DFT (LDA) run on Hf0.5Zr0.5O2:Si (Pca2₁, Si on 3.12% of cation sites), zero stress, one Zr16Hf15SiO64 special quasirandom structure (SQS) (remark: not checked against measurements) finished: bulk modulus (Voigt–Reuss–Hill average) = 227 GPa, GH = 111 GPa
DFT (LDA) run on Pca21-phase Hf0.5Zr0.5O2 doped with 3.12% La and 3.12% Al (cation-site basis) and containing 1.56% compensating O vacancies (O-site basis), zero stress, one Hf15Zr15LaAlO63 special quasirandom structure (SQS) (remark: not checked against measurements) finished: bulk modulus (Voigt–Reuss–Hill average) = 201 GPa, GH = 105 GPa
r2SCAN+rVV10 run on polar Pca2₁ phase of Hf0.5Zr0.5O2 with 6.25 cat.% Y and 6.25 cat.% Ta, zero stress, one Hf14Zr14Y2Ta2O64 special quasirandom structure (SQS) (remark: not checked against measurements) finished: bulk modulus (Voigt–Reuss–Hill average) = 215 GPa, GH = 112 GPa
DFT (LDA) run on polar orthorhombic (Pca21) Hf0.5Zr0.5O2 with V on 6.25% of the cation sites and N on 3.12% of the anion sites, stress-free, one quasi-random Hf15Zr15V2O62N2 cell (remark: not checked against measurements) finished: bulk modulus (Voigt–Reuss–Hill average) = 136 GPa, GH = 93 GPa
r2SCAN+rVV10 run on Y:ZrO2, monoclinic P21/c, with Y on 6.25% of cation sites, compensating V_O on 1.56% and uncompensated V_O on 1.56% of O sites, zero stress, one Zr30Y2O62 special quasirandom structure (SQS) (remark: not checked against measurements) finished: bulk modulus (Voigt–Reuss–Hill average) = 173 GPa, GH = 84 GPa
DFT-HSE06 run on polar Pca2₁ phase of Hf0.5Zr0.5O2 with 6.25 cat.% La and 6.25 cat.% P, zero stress, one Hf14Zr14La2P2O64 special quasirandom structure (SQS) (remark: not checked against measurements; the polar phase is strongly distorted; a more distorted form of the stress-free polar phase is lower; uncertain, as one strain is very soft) finished: bulk modulus (Voigt–Reuss–Hill average) = 153 GPa, GH = 43 GPa
r2SCAN+rVV10 run on polar orthorhombic (Pca21) ZrO2 with Se on 6.25% of the anion sites, stress-free, Zr32O60Se4 cell (remark: not checked against measurements) finished: bulk modulus (Voigt–Reuss–Hill average) = 188 GPa, GH = 84 GPa
r2SCAN+rVV10 run on monoclinic P21/c HfO2 with 6.25% cation-site Mg doping and 3.12% of O sites vacant for charge compensation, zero stress, one Hf30Mg2O62 special quasirandom structure (SQS) (remark: not checked against measurements) finished: bulk modulus (Voigt–Reuss–Hill average) = 210 GPa, GH = 99 GPa
r2SCAN+rVV10 run on O-deficient monoclinic Hf0.75Zr0.25O2 (P21/c) with 3.12% of O sites vacant and uncompensated, zero stress, one Hf24Zr8O62 special quasirandom structure (SQS) (remark: not checked against measurements) finished: bulk modulus (Voigt–Reuss–Hill average) = 174 GPa, GH = 99 GPa
r2SCAN+rVV10 run on monoclinic P21/c ZrO2 with 18.8% cation-site Fe doping and 4.69% of O sites vacant for charge compensation, zero stress, one Zr26Fe6O61 special quasirandom structure (SQS) (remark: not checked against measurements; an electronic state is unsure) finished: bulk modulus (Voigt–Reuss–Hill average) = 177 GPa, GH = 78 GPa
r2SCAN+rVV10 run on polar Pca2₁ phase of HfO2 with 12.5 cat.% Al and 12.5 cat.% Nb, zero stress, one Hf24Al4Nb4O64 special quasirandom structure (SQS) (remark: not checked against measurements; uncertain, as one strain is very soft) finished: bulk modulus (Voigt–Reuss–Hill average) = 141 GPa, GH = 82 GPa
DFT-HSE06 run on HfO2:Zr (Pca2₁, Zr on 75% of cation sites), zero stress, one Zr24Hf8O64 special quasirandom structure (SQS) (remark: not checked against measurements) finished: bulk modulus (Voigt–Reuss–Hill average) = 213 GPa, GH = 112 GPa